Computed values

r2SCAN run on HoSeF in Pnma finished: polaron mass for electrons = 4.9 m₀
r2SCAN run on Na2TiO3 in C2/c, #15 finished: polaron mass for electrons = 11 m₀, m_pol (holes) = 9.9 m₀
r2SCAN+rVV10 and r2SCAN run on montroydite (mercury(II) oxide) finished: polaron mass for electrons = 1.9 m₀, m_pol (holes) = 2.1 m₀
r2SCAN run on BaTb2ZnO5 in Pnma, #62 finished: polaron mass for electrons = 1.8 m₀, m_pol (holes) = 2.7 m₀
r2SCAN run on NaNiIO6 in P312 finished: polaron mass for electrons = 7.9 m₀, m_pol (holes) = 13 m₀
r2SCAN run on scandia in R-3c, #167 finished: polaron mass for electrons = 5.3 m₀
r2SCAN run on B3AsO6 in C2, #5 finished: polaron mass for electrons = 5.0 m₀
r2SCAN+U run on CoBO3 in R-3c, #167 finished: polaron mass for electrons = 2.4 m₀, m_pol (holes) = 2.4 m₀
r2SCAN run on CuMgRhF6 in P42nm finished: polaron mass for electrons = 4.6 m₀
r2SCAN run on LaTiTaO6 in Pna21, #33 finished: polaron mass for electrons = 7.0 m₀
r2SCAN+rVV10 and r2SCAN run on K2PtCl4 in P4/mmm finished: polaron mass for electrons = 2.7 m₀
r2SCAN run on LaScMoO6 in P312 finished: polaron mass for electrons = 14 m₀
r2SCAN run on BiWSbO6 in C2, #5 finished: polaron mass for electrons = 5.0 m₀, m_pol (holes) = 6.1 m₀